## ScC₃Bi₄ (space group P3, no. 143)
r2SCAN+rVV10 results
ΔE_f: -0.2 eV per atom

## Ba2CaMnSe4 (space group P4/mmm)
r2SCAN results
ΔE_f: -1.8 eV per atom

## SnBiCl₅ (space group P2₁/c, no. 14)
r2SCAN+rVV10 results
ΔE_f: -1.2 eV per atom

## Ta₃TiN₆ (space group C2, no. 5)
r2SCAN results
ΔE_f: -1.4 eV per atom

## AlBe₂LiO₄ (space group P3m1, no. 156)
r2SCAN results
ΔE_f: -2.9 eV per atom

## Cs3LiGe4 (space group Pnma)
HSE06 results
ΔE_f: -0.3 eV per atom

## InAg₃I₄ (space group Cm, no. 8), spin-unpolarized
r2SCAN+rVV10 results
ΔE_f: -0.3 eV per atom

## Al₂SrBa₂N₄ (space group P1̄, no. 2)
r2SCAN results
ΔE_f: -1.1 eV per atom

## Al₃BiO₆ (space group P1̄, no. 2)
r2SCAN+rVV10 results
ΔE_f: -2.8 eV per atom

## In₃SbS₄ (space group Pmn2₁, no. 31)
r2SCAN+rVV10 results
ΔE_f: -0.6 eV per atom

## AsTeSe (space group P1, no. 1)
optB86b-vdW results
ΔE_f: 0.0 eV per atom

## Fe₂CuTlSe₄ (space group P3₁, no. 144)
HSEsol results
ΔE_f: -0.4 eV per atom

## ScMnN₂ (space group P2₁/c, no. 14)
r2SCAN results
ΔE_f: -1.4 eV per atom

## Ta₃TiC (space group Amm2, no. 38)
r2SCAN results
ΔE_f: -0.3 eV per atom

## MoTe (space group R-3)
r2SCAN+rVV10 results
ΔE_f: -0.2 eV per atom

## Sc₃Se₃S (space group Cm, no. 8)
r2SCAN+rVV10 results
ΔE_f: -2.0 eV per atom